formula	space group	method	remark	electronic heat conductivity λe at 300 K by the Wiedemann–Franz–Lorenz law [W/m-K]	B/G	longitudinal sound velocity [km/s]	transverse acoustic velocity [km/s]	mean sound velocity vm [km/s]	Debye temperature θD [K]	lower limit of lattice thermal conductivity [W/m-K]
Mo2NiB2	Immm	DFT-r2SCAN	metallic, and in good metals electrons carry most of the heat	31	1.61	8.07	4.70	5.21	715	2.1
Mo₂GaC	R3m	DFT-r2SCAN	metallic, and in good metals electrons carry most of the heat	39	1.77	6.53	3.70	4.12	520	1.4
Li₂PdSb	F-43m	DFT-r2SCAN	metallic, and in good metals electrons carry most of the heat	51	2.31	4.28	2.24	2.51	297	0.77
Sc₅AsS₄	Immm	DFT-r2SCAN	metallic, and in good metals electrons carry most of the heat	23	1.70	6.86	3.94	4.37	495	1.2